Simulation summary

According to DFT (r2SCAN), YScGe (I4/mmm) has a formation energy of -0.9 eV/atom. At the DFT (PBEsol) level, YScAl₂N₄ (Pmm2) (-4.5% [100] uniaxial strain, lateral dimensions fixed) shows a calculated smallest direct gap of 0.654 eV. According to PET-OMat-S (machine-learned potential), NbP (niobium phosphide) (P6₃/mmc) (starting prototype: wurtzite) has a volume of 20 Å³/atom. At the DFT (PBE) level, h-scandium mononitride shows a shear modulus (Hill average) of 69.77 GPa, a Young's modulus (Hill average) of 182.9 GPa, a Poisson's ratio (Hill average) of 0.310, a longitudinal speed of sound in a polycrystal of 8.394 km/s and a transverse speed of sound in a polycrystal of 4.400 km/s. According to DFT (PBEsol), Cd3Mg4O7 (Imm2) has a volume of 14 Å³/atom. At the DFT (PBEsol) level, Mn₂Fe₂PdNi₃ (P4mm) (-0.75% [001] uniaxial strain) shows a volume of 12 Å³/atom. According to DFT (PBE), CoPtSi₄ (P4/mmm) has a volume of 14 Å³/atom. According to DFT (LDA), Au₂AgPd (P-6m2) has a density of states within about 0.2 eV of the Fermi level of 0.400 states/eV per atom and a mean Fermi velocity of 8.113 10⁵ m/s. According to DFT (PBEsol), PbZr₃O₄F₆ (Fm-3m) has a volume of 12 Å³/atom. According to DFT (LDA), NiCo₅Pd₂ (P3m1) ((0001) plane strained biaxially by +1.5%) has a lattice constant a of 2.572 Å, a lattice constant c of 16.00 Å, a density of 10.26 g/cm³, a mean distance to the nearest neighbour of 2.434 Å, a shortest distance from Co to its first shell of neighbours of 2.379 Å and a longest distance from Co to its first shell of neighbours of 2.572 Å. According to DFT (PBEsol), ordered Hf₀.₂₅Ti₀.₇₅O₂ (P-42m) (in the unit cell of HfZr₃O₈) has a lowest optical phonon at the zone centre (negative if imaginary) of -178.4 cm⁻¹, a mean electronic relative permittivity of 7.476 and a long-wavelength refractive index (mean over directions) of 2.734. According to DFT (PBEsol), TlGa₃AlP₅ (R3m) has a hole mass (harmonic mean over directions) of 0.215 m_e. At the PBE+D3(BJ) level, ScNbSe₄ (P-6m2) shows a lattice constant a of 3.456 Å, a lattice constant c of 12.82 Å, a density of 5.681 g/cm³, a mean distance to the nearest neighbour of 2.644 Å, a shortest distance from Sc to its first shell of neighbours of 2.686 Å and a longest distance from Sc to its first shell of neighbours of 2.686 Å. At the DFT (LDA) level, HfVSe₄ (P4/mmm) (remark: doubtful) shows a density of states within about 0.2 eV of the Fermi level of 0.502 states/eV per atom and a spin polarisation near the Fermi level of 63.43 %. According to DFT (r2SCAN), LuVS₄ (I4₁/amd) (-2% [110] uniaxial strain) has a volume of 23 Å³/atom. At the DFT (PBE) level, Cs₂LiAlI₆ (P4/mmm) shows a calculated band gap of 0.2 eV.